{"formula": "Al2 Cu5 Pd1", "sg": "Pbam, orthorhombic", "xc": "r²SCAN", "resistivity–mean free path product along the worst axis [×10⁻¹⁶ Ω m²]": 9.50}
{"formula": "CuH4P2O6", "sg": "P21/c", "xc": "r2SCAN shifted to the HSE06 gap", "direct absorption onset at α = 1 μm⁻¹ [eV]": 4.47, "calculated absorption edge offset above Eg [eV]": 0.00, "direct absorption onset at α = 10 μm⁻¹ [eV]": 4.58, "589 nm absorption coefficient due to k-conserving transitions [per μm]": 0.00, "ideal PCE at 0.5 μm absorber thickness (direct transitions only) [%]": 0.0}
{"formula": "Ca1 Ni5 Si3", "sg": "Cmcm, orthorhombic", "xc": "r²SCAN", "real permittivity ε′ at 633 nm": -5.7, "optical dielectric constant (imaginary part, 633 nm)": 19}
{"formula": "Cl6 Ti1 V2", "sg": "C2/m, monoclinic", "xc": "r2SCAN+U+rVV10", "NN V–Cl separation [Å]": 2.49, "NN Ti–Cl separation [Å]": 2.54}
{"formula": "Fe1 Mn2 O24 P6 Ti3", "sg": "R3, rhombohedral", "xc": "r2SCAN+U", "NN P–O separation [Å]": 1.49, "NN Ti–O separation [Å]": 1.86, "NN Fe–O separation [Å]": 2.01, "NN Mn–O separation [Å]": 2.16}
{"formula": "C2 Fe1 Nb4 S4", "sg": "P2/m, monoclinic", "xc": "r²SCAN", "formation energy per atom [eV/atom]": -0.95}
{"formula": "Al1 Sc1 Y2", "sg": "P4/mmm, tetragonal", "xc": "r²SCAN", "resistivity–mean free path product along the worst axis [×10⁻¹⁶ Ω m²]": 44.0}
{"formula": "Na1 Se2 Sm1", "sg": "R-3m, rhombohedral", "xc": "r2SCAN+rVV10", "effective mass of electrons [m_0]": 0.49}
{"formula": "LaAu3Te3", "sg": "R-3", "xc": "r2SCAN+rVV10", "mass per unit volume [g/cm3]": 9.19}
{"formula": "Ba2 O5 Os1", "sg": "Pnma, orthorhombic", "xc": "r²SCAN", "atomic volume [Å3/atom]": 15.0}
{"formula": "Zr3Co2Si4", "sg": "C2/m", "xc": "r²SCAN", "shear modulus μ [GPa]": 102, "E-modulus [GPa]": 253, "Poisson's ratio σ": 0.24, "mass per unit volume [g/cm3]": 6.06, "incompressibility K [GPa]": 163, "universal anisotropy index (5G_V/GR + KV/KR − 6)": 0.26}
{"formula": "Br6 Cd1 Sr2", "sg": "P-3, trigonal", "xc": "r2SCAN+rVV10", "effective mass of electrons [m_0]": 0.44}
{"formula": "Ba1 O1 Sr1 Te1", "sg": "P4/nmm, tetragonal", "xc": "r2SCAN+rVV10", "mean atoms-in-molecules (AIM) basin volume for Ba [Å³]": 28.7, "mean atoms-in-molecules (AIM) basin volume for Sr [Å³]": 18.4, "mean atoms-in-molecules (AIM) basin volume for O [Å³]": 17.0, "mean atoms-in-molecules (AIM) basin volume for Te [Å³]": 52.7}
{"formula": "C10H8I2N2Pd", "sg": "C2/c, monoclinic", "xc": "r2SCAN+rVV10", "2p orbital population per C atom (occupied states)": 2.6, "DOS-weighted average of E − E_VBM over occupied C 2p states [eV]": -5.59, "5p orbital population per I atom (occupied states)": 5.4, "DOS-weighted average of E − E_VBM over occupied I 5p states [eV]": -1.18}
{"formula": "Ag1 Au1 Cl2 I2", "sg": "C2/c, monoclinic", "xc": "HSE06", "calculated direct gap Eg^dir [eV]": 1.67, "calculated band gap with SOC [eV]": 1.41, "calculated minimum direct band gap with spin-orbit coupling [eV]": 1.52}
{"formula": "Au3 B1 Zr5", "sg": "P63/mcm, hexagonal", "xc": "r²SCAN", "calculated bandgap [eV]": 0.00}
{"formula": "P4 V1", "sg": "C2/m, monoclinic", "xc": "r²SCAN", "largest spin magnetic moment in an atom-centered sphere [Bohr magnetons]": 0.97}
{"formula": "C32H26N2O4", "sg": "P-1, triclinic", "xc": "r2SCAN+rVV10", "E(VB) − E(VB−1) [eV]": 1.04}
{"formula": "B1 P1 Si2", "sg": "I-42d, tetragonal", "xc": "r²SCAN", "mh (∥ ab) [m_0]": 0.33, "m*h,∥c [m_0]": 0.38}
{"formula": "Bi2 Cu2 O4 S2 Zr1", "sg": "I4/mmm, tetragonal", "xc": "r2SCAN shifted to the HSE06 gap + SOC", "refractive index n (λ → ∞)": 3.12, "high-frequency dielectric constant": 9.72, "n(589 nm)": 4.19, "static electronic birefringence": 0.035, "birefringence value (Δn) at λ = 589 nm": 0.538, "direct absorption onset at α = 1 μm⁻¹ [eV]": 1.42}
{"formula": "Bi1 In14 Sb1", "sg": "Amm2, orthorhombic", "xc": "r²SCAN", "DOS at EF with SOC [per eV per atom]": 0.42}
{"formula": "Cs2 K1 O4 Ru1", "sg": "I-4, tetragonal", "xc": "r²SCAN", "mh (∥ ab) [m_0]": 12, "m*h,∥c [m_0]": 27}
{"formula": "Cs2Bi2MnS5", "sg": "Pnma", "xc": "HSE06", "calculated bandgap [eV]": 2.37}
{"formula": "Au1 Ga1 Mg2", "sg": "P21/m, monoclinic", "xc": "r²SCAN", "atomic volume [Å3/atom]": 18.6}